Task: estimate the WC result for Al3 Mg1 Si1 Sr1 (P3m1, trigonal) (remark: doubtful: it includes the strain energy of another functional's geometry).
Answer: energy of mixing from SrMgSi4 and SrMgAl4 in the P6/mmm structure -42.58 meV/atom